Computed values

Task: estimate the TASK result for the Cl-decorated V_N near the interface between SiO2 and GaN(1-100) (depth in GaN = 0.5 Å, relative to interface 1) (remark: one site in one model; includes a wider rearrangement of the stack; its depth differs with its charge; the same calculation in HSE06 missed its lab check).
Answer: Fermi level position above the GaN VBM where the stable charge state changes between +2 and 0 1.77 eV

Q: What does HISS give for an O vacancy with added NH near the interface of Al2SiO5 on GaN(0001) (0.8 Å into the amorphous Al2SiO5 from interface 1, the Ga face, (0001), of GaN against Al2SiO5) (remark: one site in one model; the same calculation in HSE06 missed its lab check)?
A: The Fermi level position above the GaN VBM where the stable charge state changes between +2 and 0 is 1.49 eV.